Calculated properties

compound	symmetry	functional	nearest-neighbour Ga–Ga distance [Å]	d_NN(Sr–Ga) [Å]
SrGa	Pnma	r2SCAN	2.60	3.34